Compound & Case & Functional & Remark & CBM depth below vacuum [eV] \\
\hline
MoO₃ & ultrathin sheet, biaxial strain ε_∥ = +1.6% & DFT (PBE) & - & 6.44 \\
MoSe₂ & ultrathin sheet, in the MoS₂ lattice & rSCAN & - & 3.87 \\
Bi₂S₃ & ultrathin sheet, biaxial strain ε_∥ = +2% & r2SCAN meta-GGA & - & 5.50 \\
Pb₃ICl₅ & ultrathin sheet & HSE06@PBE & doubtful & 3.76 \\
HgZnBr₄ & ultrathin sheet & PBE+D3(BJ) & - & 4.82 \\
PbPS3 & sheet & DFT (PBE) & - & 4.06 \\
SbI3 & sheet & PBE+D3(BJ) & - & 3.80 \\
AlOCl & ultrathin sheet & r2SCAN meta-GGA & - & 1.38 \\
GeSb₂Te₄ & ultrathin sheet, biaxial strain ε_∥ = +0.75% & MS2 & doubtful & 4.25 \\
Sn3S4Se2 & sheet, -0.75% uniaxial strain in its plane, at right angles to a shortest lattice vector & DFT (PBEsol) & - & 5.24 \\
TlGaSSe & sheet & r2SCAN meta-GGA & doubtful & 3.97 \\
WMoSe₄ & ultrathin sheet, biaxial strain ε_∥ = -1% & SCAN & - & 3.76 \\
InB₂N₃ & ultrathin sheet, uniaxial ΔL/L_0 = +0.75% along the in-plane direction orthogonal to a shortest lattice vector & DFT (PBE) & - & 2.05 \\
InAlO₃ & ultrathin sheet, in the GaAlO₃ lattice & DFT (PBEsol) & doubtful & 7.59 \\
In₆Se₅S & ultrathin sheet & SCAN & doubtful & 4.39 \\
GeSnS2Se2 & sheet, +2.4% biaxial strain in its plane & r2SCAN meta-GGA & - & 5.77 \\
MoS₂ & ultrathin sheet, uniaxial ΔL/L_0 = -0.8% along the in-plane direction orthogonal to a shortest lattice vector & DFT (PBEsol) & - & 4.07 \\
InS & ultrathin sheet & DFT (PBE) & - & 4.88 \\
GaSe & ultrathin sheet & RPBE+D3+SOC & - & 3.47 \\
HgGeS₂ & ultrathin sheet, in the HgGeSe₂ lattice & DFT-LDA & doubtful & 5.58 \\
W₂SSe₃ & ultrathin sheet & DFT (PBEsol) & doubtful & 3.74 \\
Bi₂Ga₂SeTe₂S₃ & ultrathin sheet & PBE0@PBE & doubtful & 4.61 \\
Mg₂Cd₂I₅Cl₃ & ultrathin sheet, biaxial strain ε_∥ = +1% & DFT (PBEsol) & - & 4.00 \\
MoWS₄ & ultrathin sheet, uniaxially strained in-plane by +4.5%, normal to a shortest lattice vector, remaining dimensions unchanged & HSEsol & - & 4.42 \\
InGaTe₃ & ultrathin sheet & r2SCAN meta-GGA & doubtful & 5.14 \\
CaCdCl₄ & ultrathin sheet & DFT (PBEsol) & - & 3.87 \\
CdI₂ & ultrathin sheet & HSE06@PBE & - & 3.58 \\
Sb₂Te₃ & ultrathin sheet, biaxial strain ε_∥ = +6% & HSE03 & - & 5.12 \\
GeSb₂Se₄ & ultrathin sheet, uniaxial ΔL/L_0 = +1% along the in-plane direction orthogonal to a shortest lattice vector & HSEsol & doubtful & 4.88 \\
WSeTe & ultrathin sheet & DFT (PBEsol) & doubtful & 3.87 \\
BiSbTe₃ & ultrathin sheet & revPBE+D3(BJ) & - & 3.87 \\
AuCl & ultrathin sheet, biaxial strain ε_∥ = +0.5% & PBE+D3 & - & 3.52 \\